r2SCAN+D3(BJ)-ATM predicts that a neutral vacancy on the tin sublattice in La2SnGe2 (P4/mbm, no. 127) (30-atom cell, from the pure elements) (remark: doubtful: it includes the strain energy of another functional's geometry) has an energy of formation of 1.1 eV.
r2SCAN predicts that a neutral titanium-on-iridium antisite defect in Ti3Ir2CuGaAl2 (Amm2, no. 38) (27-atom cell, from the pure elements) has an energy of formation of 2.8 eV.
rMS-RPBEl gives a neutral vacancy on the carbon sublattice (next to 1 Nb, 4 Ta and 1 Ti) in TiTa2NbC4 (P4/mmm, no. 123) (32-atom cell, from the pure elements) (remark: doubtful: it includes the strain energy of another functional's geometry) an energy of formation of 0.7 eV.
r2SCAN predicts that a neutral Al vacancy (next to 9 Al, 1 Rh and 1 Ru) in RuRhAl12 (Amm2) (28-atom cell, from the pure elements) (remark: doubtful: it includes the strain energy of another functional's geometry) has an energy of formation of 0.8 eV.
PBEsol gives a neutral vacancy on the germanium sublattice (5-fold site) in Sr2Ag4SnGe3 (P-4m2, no. 115) (30-atom cell, from the pure elements) (remark: doubtful) an energy of formation of 1.3 eV.
LDA gives a neutral native gallium interstitial in In5GaSe4S2 (P3m1, no. 156) (36-atom cell, from the pure elements) (remark: doubtful: it includes the strain energy of another functional's geometry) an energy of formation of 1.1 eV.
HSE06 predicts that a neutral boron-on-aluminum antisite defect in Ga3Al2B3P8 (P222, no. 16) (32-atom cell, from the pure elements) (remark: doubtful: it includes the strain energy of another functional's geometry) has an energy of formation of 1.0 eV.
AM05 predicts that a neutral vacancy on the ruthenium sublattice in Ru2BiO6 (P-31m, no. 162) (27-atom cell, from the pure elements) (remark: doubtful: it includes the strain energy of another functional's geometry) has an energy of formation of 3.3 eV.
N12 predicts that a neutral vacancy on the yttrium sublattice in YCoGe (P4/nmm, no. 129) (24-atom cell, from the pure elements) (remark: doubtful: it includes the strain energy of another functional's geometry) has an energy of formation of 3.7 eV.
WC predicts that a neutral vacancy on the titanium sublattice in TiSi (Cmmm, no. 65) (32-atom cell, Ti-rich) (remark: doubtful: it includes the strain energy of another functional's geometry) has an energy of formation of 1.6 eV.
vdW-DF3-opt2 gives a neutral aluminum-on-copper antisite defect (site 1 of 2) in Cu3AlS4 (I-42m, no. 121) (40-atom cell, from the pure elements) (remark: doubtful: it includes the strain energy of another functional's geometry) an energy of formation of -2.5 eV.
HSE06+D3(BJ) predicts that a neutral native hafnium interstitial in Hf2Zr2SSe7 (P3m1, no. 156) (48-atom cell, from the pure elements) (remark: doubtful: it includes the strain energy of another functional's geometry) has an energy of formation of -1.0 eV.
MACE-MPA-0 (machine-learned potential) predicts that a neutral Pt vacancy (next to 3 Ni and 9 Pt) in Pt3Ni (P-6m2) (36-atom cell, Pt-rich) has an energy of formation of 1.1 eV.
r2SCAN+rVV10 gives a neutral vacancy on the oxygen sublattice (next to 3 Mg and 3 Ni) in Mg2NiO3 (P-3m1, no. 164) (54-atom cell, from the pure elements) an energy of formation of 5.9 eV.
r2SCAN+D3(BJ)-ATM+SOC predicts that a neutral vacancy on the arsenic sublattice (next to 4 Ga) in ordered In0.375Ga0.625As (Fmm2, no. 42) (32-atom cell, from the pure elements) (remark: doubtful: it includes the strain energy of another functional's geometry) has an energy of formation of 3.7 eV.
PBEsol+D3(BJ) gives a neutral vacancy on the silver sublattice in AgCuHgGeTe4 (I-4, no. 82) (32-atom cell, from the pure elements) (remark: doubtful: it includes the strain energy of another functional's geometry) an energy of formation of 0.4 eV.
PBEsol gives a neutral vacancy on the silver sublattice in SrAgVO4 (P21/m, no. 11) (28-atom cell, from the pure elements) an energy of formation of 0.7 eV.
r2SCAN+D3(BJ) gives a neutral Ga vacancy (site 3 of 8) in Ga8Se3S5 (P1) (32-atom cell, from the pure elements) (remark: doubtful) an energy of formation of 2.8 eV.
PET-OMat-S (machine-learned potential) gives a neutral native zinc interstitial in Sr2Au6AgZn (C2/m, no. 12) (30-atom cell, from the pure elements) an energy of formation of -0.4 eV.
PBEsol predicts that a neutral vacancy on the cadmium sublattice (site 1 of 2) in Cd2Hg2ZnS5 (Cm, no. 8) (50-atom cell, from the pure elements) (remark: doubtful) has an energy of formation of 3.4 eV.
r2SCAN gives a neutral vacancy on the boron sublattice in YPt6B2 (P6/mmm, no. 191) (54-atom cell, from the pure elements) an energy of formation of 1.4 eV.
PBEsol gives a neutral vacancy on the antimony sublattice in RhGaSb (F-43m, no. 216) (24-atom cell, from the pure elements) an energy of formation of 2.5 eV.
r2SCAN gives a neutral Te vacancy (next to 4 Zr) in a sheet of ZrTe3 (32-atom cell, Te-rich) an energy of formation of 1.7 eV.
PET-MAD-S 1.6 (machine-learned potential) predicts that a neutral Mg-on-Zr antisite (6-fold site) in MgZr3C2 (P63/mmc) (36-atom cell, from the pure elements) has an energy of formation of 2.8 eV.
PET-MAD-S 1.6 (machine-learned potential) predicts that a neutral Ca vacancy (17-fold site) in Ca3Mg3In8 (C2/m) (28-atom cell, from the pure elements) has an energy of formation of 2.1 eV.
vdW-DF-C09 predicts that a neutral vacancy on the aluminum sublattice (6-fold site) in Ir2Cu3Al3 (P3m1, no. 156) (32-atom cell, from the pure elements) (remark: doubtful: it includes the strain energy of another functional's geometry) has an energy of formation of 2.3 eV.
HSE06 predicts that a neutral Ga-on-Cu antisite (8-fold site) in LaCu3Ga4 (P4/mmm) (32-atom cell, from the pure elements) (remark: doubtful: it includes the strain energy of another functional's geometry) has an energy of formation of 0.5 eV.
MS-B86bl predicts that a neutral Zn vacancy (site 1 of 4) in CdZn4S2Te3 (Cm) (30-atom cell, from the pure elements) (remark: doubtful: it includes the strain energy of another functional's geometry) has an energy of formation of 2.3 eV.
PBEsol predicts that a neutral In-on-Au antisite in AuInSb (F-43m) (48-atom cell, from the pure elements) has an energy of formation of 0.8 eV.
MS0 gives a neutral vacancy on the arsenic sublattice (site 3 of 3) in In8PAs3Sb4 (Pm, no. 6) (32-atom cell, from the pure elements) (remark: doubtful: it includes the strain energy of another functional's geometry) an energy of formation of 2.4 eV.
PBEsol gives a neutral As-on-S antisite (next to 1 As and 2 Mn) in a sheet of MnAsS4 (36-atom cell, from the pure elements) an energy of formation of 1.3 eV.
LDA gives a neutral vacancy on the gallium sublattice (next to 1 As and 3 Sb) in InGa4AsSb4 (Cm, no. 8) (30-atom cell, from the pure elements) (remark: doubtful: it includes the strain energy of another functional's geometry) an energy of formation of 2.5 eV.